DFT results

Within PBEsol on HSE06 geometries, Ca on Zr's site next to a vacancy of O in monoclinic ZrO2 (P21/c) (charge +1, spin 1/2, on the O site with 3 Zr at a mean 2.09 Å, about C1 symmetry, nucleus: Zr with 7 O at 2.05 to 2.25 Å, 2.25 Å from the atom with the most spin) (remark: this charge is never the stable one; the isotropic part is numerically unsure by about 3 MHz; the isotropic part lacks core polarization) is found to have an isotropic ⁹¹Zr hyperfine coupling a of 8.12 MHz.
The W_Hf-O_i complex in ordered Hf0.5Zr0.5O2 (Pc, monoclinic) (polar orthorhombic phase, Hf and Zr in alternate (001) planes, charge +1, spin 1/2, about C1 symmetry, nucleus: Zr with 8 O at 2.13 to 2.46 Å, 4.4 Å from the atom with the most spin) was studied in HSE06 (remark: hardly checked against measurements for such a metal; this charge is never the stable one; the isotropic part is numerically unsure by about 3 MHz; the isotropic part lacks core polarization), where its isotropic ⁹¹Zr hyperfine coupling a equals 1.15 MHz.